DFT results

Re2N3F3 [C2], +0.75% uniaxial strain along [001] by PBEsol -> longest center-to-vertex distance in the F coordination polyhedron 2.074 Å, average strain perpendicular to the loading direction -0.218 %
LiZnF3 [Cmcm] by PBE -> longest center-to-vertex distance in the F coordination polyhedron 2.122 Å
AgCuF4 [P21/c], +2.4% shear strain between [001] and [010] by PBE+D3(BJ) (remark: doubtful) -> longest center-to-vertex distance in the F coordination polyhedron 1.869 Å
HfNF [P-1] by PBE -> longest center-to-vertex distance in the F coordination polyhedron 2.485 Å
Ba2CuCrF8 [Fmmm], -0.75% biaxial strain in the (100) plane by PBE -> longest center-to-vertex distance in the F coordination polyhedron 1.956 Å, out-of-plane strain ε_⊥ for the (100) orientation 0.727 %
NaCoF4 [Cmmm], -1% biaxial strain in the (001) plane by PBEsol -> longest center-to-vertex distance in the F coordination polyhedron 2.009 Å, out-of-plane strain ε_⊥ for the (001) orientation 0.556 %
La2Y2N3F3 [Pm], -0.8% uniaxial strain along [001] by PBE -> longest center-to-vertex distance in the F coordination polyhedron 3.157 Å, average strain perpendicular to the loading direction 0.330 %
β-bismuth trifluoride, -1.5% biaxial strain in the (001) plane by PBE -> longest center-to-vertex distance in the F coordination polyhedron 3.040 Å, out-of-plane strain ε_⊥ for the (001) orientation 2.487 %
Zn3Ge3P4F4 [Imm2], at 1.5 GPa by PBE (remark: doubtful) -> longest center-to-vertex distance in the F coordination polyhedron 2.083 Å
CuNiF4 [Cmmm], -1.5% uniaxial strain along [100] by PBE (remark: doubtful) -> longest center-to-vertex distance in the F coordination polyhedron 2.108 Å, average strain perpendicular to the loading direction 0.371 %
Na2LiAg2F5 [Imm2], at 9 GPa by PBE -> longest center-to-vertex distance in the F coordination polyhedron 2.409 Å, relative volume variation -12.41 %
Na4CuPdF8 [P-1] by r2SCAN -> longest center-to-vertex distance in the F coordination polyhedron 1.988 Å